AlGaO<sub>3</sub> (R32), neutral Al vacancy defect, periodic cell with 40 atoms
functional: PBE
mean outward shift of the defect site's first shell of neighbours: 0.188 Å
largest shift of a host atom: 0.242 Å

BaSrTi2O6 (Cm), neutral Ti vacancy (site 1 of 2), 30-atom cell
functional: PBEsol
mean outward shift of the defect site's first shell of neighbours: 0.119 Å
largest shift of a host atom: 0.185 Å

Nb<sub>2</sub>PbBaO<sub>6</sub> (P4/mmm), neutral Ba vacancy defect, periodic cell with 40 atoms
functional: PBEsol
mean outward shift of the defect site's first shell of neighbours: 0.051 Å
largest shift of a host atom: 0.284 Å

Pd2Au (Immm), neutral Au vacancy, 27-atom cell
functional: PBEsol
mean outward shift of the defect site's first shell of neighbours: -0.048 Å
largest shift of a host atom: 0.077 Å

ordered CdS<sub>0.5</sub>Se<sub>0.5</sub> (R-3m), neutral S vacancy defect, periodic cell with 28 atoms
functional: r²SCAN
mean outward shift of the defect site's first shell of neighbours: 0.193 Å
largest shift of a host atom: 0.206 Å

theta-TaN (P-6m2), neutral Ta vacancy defect, periodic cell with 36 atoms
functional: r²SCAN
mean outward shift of the defect site's first shell of neighbours: 0.100 Å
largest shift of a host atom: 0.156 Å

Zn2SiO4 (I-42d), neutral Si vacancy, 28-atom cell
functional: PBEsol
mean outward shift of the defect site's first shell of neighbours: 0.161 Å
largest shift of a host atom: 0.393 Å

ordered Sn<sub>0.25</sub>Si<sub>0.75</sub>O<sub>2</sub> (Immm), neutral Si vacancy defect (site 1 of 2), periodic cell with 48 atoms
functional: r²SCAN
mean outward shift of the defect site's first shell of neighbours: 0.232 Å
largest shift of a host atom: 0.259 Å